VPdNi4 (F-43m) by r2SCAN meta-GGA -> DOS within ~0.4 eV of EF 0.940 states/eV per atom
Ba₂LaTaO₆ (R3̄), calcium-for-tantalum substitution (Ca_Ta), 1 in every 4 substituted by rSCAN (remark: doubtful: it includes the strain energy of another functional's geometry) -> substitutional energy 9.03 eV
Hg2Zn5Se2Te5 (P1), neutral Zn vacancy (site 5 of 5), 28-atom cell, from the pure elements by PET-OMat-S (machine-learned potential) -> defect formation energy 2.10 eV
NbRu₂Fe (P4/mmm), (110) facet, thickness t = 4.4 Å by HSE06 hybrid DFT -> magnetization M 1.12 μB/atom
NbRu₅Al₄ (P4/mmm), (110) facet, thickness t = 8.6 Å by HSE06 hybrid DFT -> work function φ 4.69 eV
RuIr (P-3m1), (10-10) surface, 7.0 Å film by r2SCAN meta-GGA -> mean NN distance 2.602 Å, slab thickness d between the centres of the outermost atoms 5.247 Å, smallest interatomic separation 2.570 Å
Au6CuAl2 (Fmmm), (001) surface, 6.2 Å film by HSE06 hybrid DFT (remark: doubtful) -> DOS within ~0.2 eV of EF 0.274 states/eV per atom
NbMo₂Se₄Te₂, tungsten-for-molybdenum substitution (W_Mo) (next to 6 Se) in a sheet, 1 in every 6 substituted by r2SCAN meta-GGA (remark: doubtful: the cells may differ in a second way, such as a distortion that only some of them made, so their differences needn't come from the stated change) -> work function φ 5.39 eV
rock-salt uranium monoarsenide, neutral interstitial uranium (Uᵢ), 32-site supercell, μ_As at the As-rich limit by DFT-LDA (remark: doubtful: it includes the strain energy of another functional's geometry) -> defect formation energy 2.49 eV
Hf2Ti2N (Cmmm) by PET-OMAD-S (machine-learned potential) -> E_form -0.81 eV atom⁻¹
ordered InGaS₁.₅Se₁.₅ (R3) by r2SCAN+D3(BJ) -> E_form -0.65 eV atom⁻¹
silver astatide (F4̄3m), (110) facet, thickness t = 9.4 Å by HLE17 -> VBM depth below vacuum 7.09 eV